Calculated properties

| formula | symmetry | system | method | result |
|---|---|---|---|---|
| LaAu6Si2 | P4/mmm | - | r²SCAN | a 4.443 Å; lattice constant c 8.546 Å; theoretical density 13.55 g/cm^3; mean NN distance 2.662 Å; shortest La–neighbor distance in the first coordination shell 3.256 Å; longest center-to-vertex distance in the La coordination polyhedron 3.363 Å |
| Sc2Al3SiGe | P-1 | +4.5% biaxial strain in the (001) plane | r²SCAN | a 5.457 Å; b 7.870 Å; lattice constant c 7.596 Å; theoretical density 3.494 g/cm^3; mean NN distance 2.620 Å; shortest Ge–neighbor distance in the first coordination shell 2.438 Å |
| Hg3Mg5S7Se | P3m1 | -2% biaxial strain in the (0001) plane | r²SCAN | a 4.030 Å; lattice constant c 27.07 Å; theoretical density 4.479 g/cm^3; mean NN distance 2.470 Å; shortest Se–neighbor distance in the first coordination shell 2.508 Å; longest center-to-vertex distance in the Se coordination polyhedron 2.642 Å |
| Ni6CoSi7 | P4/mmm | - | r²SCAN | a 2.773 Å; lattice constant c 19.77 Å; theoretical density 6.639 g/cm^3; mean NN distance 2.403 Å; shortest Ni–neighbor distance in the first coordination shell 2.395 Å; longest center-to-vertex distance in the Ni coordination polyhedron 2.439 Å |